According to PBEsol, tetragonal AuMn4Zn3 (space group P4/mmm, tetragonal) (uniaxial [100] strain of -1%) has a magnetic moment of 1.7 μB/atom. According to AM05, orthorhombic Cl4CuMn (space group Cmmm, orthorhombic) (remark: doubtful: it relaxed to a cell whose proportions differ from the given one's by over 8%) has a magnetic moment of 0.7 μB/atom. According to PBE, tetragonal Bi2Mn2O3Se2 (space group I4/mmm, tetragonal) (+3% axial strain along [100] at fixed cross-section) (remark: not the ground state) has a magnetic moment of 1.0 μB/atom. At the PBE level, tetragonal Co8Nb3Ti (space group P-4m2, tetragonal) (biaxial ε∥ = -1.5%, (001) plane) (remark: doubtful) shows a magnetic moment of 0.2 μB/atom. At the PBEsol level, monoclinic B3Co4 (space group C2/c, monoclinic) (uniaxial [010] strain of -1.5%) shows a magnetic moment of 0.1 μB/atom. According to r²SCAN+rVV10, hexagonal ReSe4V (space group P-6m2, hexagonal) has a magnetic moment of 0.2 μB/atom. According to PBE, Ta2NbMoCo8 (space group P3m1) (-0.8% uniaxial strain along [0001]) has a magnetic moment of 0.5 μB/atom. According to PBE+D3(BJ), Hf2ZrVSe8 (space group P-3m1) (+1% biaxial strain in the (0001) plane) has a magnetic moment of 0.1 μB/atom.